ZnO:Bi (P6₃mc) with [Bi] = 5.9×10²⁰ cm⁻³ (1.39% of Zn sites), neutral dopants in a periodic supercell, undoped r2SCAN lattice parameters, without SOC by TASK on r2SCAN geometries (remark: the same calculation in HSE06 missed its lab check) → computed change in the band gap on doping (between the host-like band edges) 0.125 eV
rutile GeO2 (P42/mnm) with Zr on 2.08% of the Ge sites (7.5×10²⁰ cm⁻³), periodic array of neutral dopants, at the undoped r2SCAN lattice, no spin-orbit coupling by DFT-r2SCAN (remark: the same calculation in HSE06 missed its lab check) → computed change in the band gap on doping (between the host-like band edges) 0.117 eV
MgZnO2 (Pmc21) with Ce on 12.5% of the Zn sites (2.6×10²¹ cm⁻³), ordered alloy, periodic array of neutral dopants, at the undoped r2SCAN lattice, no spin-orbit coupling by DFT-r2SCAN (remark: the same calculation in HSE06 missed its lab check; dopant states pin the Fermi level, so the carrier count is an estimate) → computed change in the band gap on doping (between the host-like band edges) 0.218 eV
N-substituted CdTe (F-43m, 1.56% N occupancy on the Te site, 2.3×10²⁰ cm⁻³), neutral dopant repeated periodically, cell clamped at the dopant-free r2SCAN+rVV10 lattice, SO coupling ignored by DFT-r2SCAN (remark: the same calculation in HSE06 missed its lab check) → computed change in the band gap on doping (between the host-like band edges) -0.124 eV
ZnSe:Al (F-43m, [Al] = 1.4×10²¹ cm⁻³, 6.25% of the Zn sublattice), neutral dopants in a periodic supercell, undoped r2SCAN lattice parameters, without SOC by TASK on r2SCAN geometries (remark: the same calculation in HSE06 missed its lab check) → computed change in the band gap on doping (between the host-like band edges) 0.000 eV
Si (Fd-3m) with Pb on 0.781% of the Si sites (3.9×10²⁰ cm⁻³), periodic array of neutral dopants, at the undoped r2SCAN lattice, no spin-orbit coupling by DFT-r2SCAN (remark: the same calculation in HSE06 missed its lab check) → computed change in the band gap on doping (between the host-like band edges) -0.041 eV
Si-doped anatase TiO2 (I41/amd) with 1.56% of the Ti sites substituted (4.6×10²⁰ cm⁻³), neutral dopants in a periodic supercell, undoped r2SCAN lattice parameters, without SOC by DFT-r2SCAN (remark: the same calculation in HSE06 missed its lab check; other states lie between the host-like edges) → computed change in the band gap on doping (between the host-like band edges) 0.008 eV
S-doped Ge (Fd-3m, 6.8×10²⁰ cm⁻³, 1.56 at.% substitutional S), periodic charge-neutral doping, pristine r2SCAN lattice constants, SOC not included, using the L-valley conduction band edge by DFT-r2SCAN (remark: not checked against measurements; the band edge that is followed isn't the host's outermost in this method; its carriers are neither clearly free nor bound) → computed change in the band gap on doping (between the host-like band edges) -0.009 eV
α-Ga2O3 (R-3c) with Ge on 6.25% of the Ga sites (2.6×10²¹ cm⁻³), periodic array of neutral dopants, at the undoped r2SCAN lattice, no spin-orbit coupling by LAK on r2SCAN geometries (remark: the same calculation in HSE06 missed its lab check) → computed change in the band gap on doping (between the host-like band edges) -0.192 eV
MgZnO2 (Pmc2₁) containing 6.6×10²⁰ cm⁻³ Ce dopants on Mg sites (Ce occupancy of 3.12% of the Mg sites), chemically ordered alloy, periodic neutral impurities, r2SCAN lattice of the undoped host, spin-orbit coupling neglected by DFT-r2SCAN (remark: the same calculation in HSE06 missed its lab check) → computed change in the band gap on doping (between the host-like band edges) -0.007 eV
c-Si (Fd-3m) containing 1.5×10²¹ Be atoms per cm³ on lattice sites (3.12 at.%), neutral dopants in a periodic supercell, undoped r2SCAN lattice parameters, without SOC by HSE06 on r2SCAN geometries (remark: this method missed its lab check) → computed change in the band gap on doping (between the host-like band edges) -0.202 eV
Zn-doped GaAlAs2 (P-4m2, 3.12% of Al sites substituted, 3.4×10²⁰ cm⁻³), chemically ordered alloy, periodic neutral impurities, r2SCAN lattice of the undoped host, spin-orbit coupling neglected by DFT-r2SCAN (remark: the same calculation in HSE06 missed its lab check) → computed change in the band gap on doping (between the host-like band edges) -0.044 eV
2H-WSe2 (P63/mmc) substitutionally doped with chlorine to 3.2×10²⁰ cm⁻³ (1% of the selenium sites), periodically doped bulk layered solid, neutral dopants, cell held at the pristine r2SCAN+rVV10 size and shape, no spin-orbit interaction by TASK on r2SCAN+rVV10 geometries (remark: the same calculation in HSE06 missed its lab check) → computed change in the band gap on doping (between the host-like band edges) -0.030 eV
Al-substituted ZnTe (F-43m, 3.12% Al occupancy on the Zn site, 5.6×10²⁰ cm⁻³), neutral dopant repeated periodically, cell clamped at the dopant-free r2SCAN+rVV10 lattice, SO coupling ignored by HSE06 on r2SCAN geometries (remark: this method missed its lab check) → computed change in the band gap on doping (between the host-like band edges) -0.046 eV
Hf-substituted Zn2SnO4 (P4122) (3.12% Zn-site substitution, [Hf] = 7.7×10²⁰ cm⁻³), r2SCAN cell dimensions of the dopant-free crystal, periodic neutral dopants on 6-coordinate sites with O ligands, spin-orbit effects excluded by TASK on r2SCAN geometries (remark: the same calculation in HSE06 missed its lab check) → computed change in the band gap on doping (between the host-like band edges) -0.084 eV
Be-doped GaAlAs2 (P-4m2, 6.25% of Ga sites substituted, 6.8×10²⁰ cm⁻³), chemically ordered alloy, periodic neutral impurities, r2SCAN lattice of the undoped host, spin-orbit coupling neglected by LAK on r2SCAN geometries (remark: the same calculation in HSE06 missed its lab check) → computed change in the band gap on doping (between the host-like band edges) 0.009 eV
Zn-doped Ge (Fd-3m, 6.8×10²⁰ cm⁻³, 1.56 at.% substitutional Zn), periodic charge-neutral doping, pristine r2SCAN lattice constants, SOC not included, using the L-valley conduction band edge by DFT-r2SCAN (remark: the same calculation in HSE06 missed its lab check; the band edge that is followed isn't the host's outermost in this method) → computed change in the band gap on doping (between the host-like band edges) -0.110 eV
2H-WSe2 (P63/mmc) substitutionally doped with sulfur to 6.7×10²⁰ cm⁻³ (2.08% of the selenium sites), periodically doped bulk layered solid, neutral dopants, cell held at the pristine r2SCAN+rVV10 size and shape, no spin-orbit interaction by HSE06 on r2SCAN+rVV10 geometries (remark: this method missed its lab check) → computed change in the band gap on doping (between the host-like band edges) 0.003 eV
rutile GeO2 (P42/mnm) with a 1.04% F fraction on the O sublattice (7.5×10²⁰ cm⁻³), neutral dopants in a periodic supercell, undoped r2SCAN lattice parameters, without SOC by TASK on r2SCAN geometries (remark: the same calculation in HSE06 missed its lab check) → computed change in the band gap on doping (between the host-like band edges) -0.045 eV